## GaF3(01-12) at its fivefold site, reaction Ga* + 3 F* + HCl(g) → Ga vacancy + GaF2Cl(g) + HF(g) at a top Ga atom (originally bonded to 5 F), 2.01 nm² supercell
ωB97M-V//r²SCAN+rVV10 results
remark: r2SCAN+rVV10 missed its lab check on which materials etch
energy of the overall reaction per atom removed: 4.12 eV

## NiCl2 (10-14) surface, reaction Ni* + 2 Cl* + HI(g) → Ni vacancy + NiClI(g) + HCl(g) at a top Ni atom (originally bonded to 5 Cl), 1.44 nm² supercell
r²SCAN+rVV10 results
remark: this method missed its lab check on which materials etch
energy of the overall reaction per atom removed: 3.18 eV